Calculated properties

At the WC level, SrLa2Cu3Ag3 (P-62m) shows a density of states within about 0.2 eV of the Fermi energy of 0.651 states/eV per atom.
According to DFT (PBEsol), Ba$_2$Co$_3$O$_5$ (Immm, #71) has a density of states within about 0.2 eV of the Fermi energy of 0.651 states/eV per atom, a degree of spin polarisation around E$_F$ of -51.05 % and a maximum atom-resolved spin moment of 2.161 μ_B.
At the WC level, AuSb (P21/m) (remark: doubtful: it relaxed to a cell whose proportions differ from the given one's by over 8%) shows a density of states within about 0.2 eV of the Fermi energy of 0.415 states/eV per atom and an average Fermi velocity of 10.01 10⁵ m/s.
At the HSE06 hybrid DFT level, MgCu$_5$ (P$\bar{6}$2m, #189) shows a density of states within about 0.2 eV of the Fermi energy of 0.227 states/eV per atom.
According to r2SCAN meta-GGA, corundum-type vanadium(III) oxide (R$\bar{3}$c, #167) (+1% biaxial strain in the (11-20) plane) has a density of states within about 0.2 eV of the Fermi energy of 0.477 states/eV per atom, a degree of spin polarisation around E$_F$ of 100 %, a maximum atom-resolved spin moment of 1.904 μ_B, an E$_{strain}$ of 1.050 meV per atom and an average of the two in-plane principal stresses (tension taken as positive) of 2.235 GPa. Measurements on unstrained V2O3 (R-3c) find an ordered moment of 1.2 μB (for V).
According to vdW-DF2, Nb6Mg3Ag (Amm2) has a density of states within about 0.2 eV of the Fermi energy of 0.744 states/eV per atom.
According to WC, InGaAs$_2$ (Pmm2, #25) has a density of states within about 0.2 eV of the Fermi energy of 0.363 states/eV per atom.
According to AM05, TiNiCo2 (P4/mmm) has a density of states within about 0.2 eV of the Fermi energy of 0.890 states/eV per atom, an average Fermi velocity of 2.399 10⁵ m/s, a degree of spin polarisation around E$_F$ of -65.34 % and a maximum atom-resolved spin moment of 0.876 μ_B.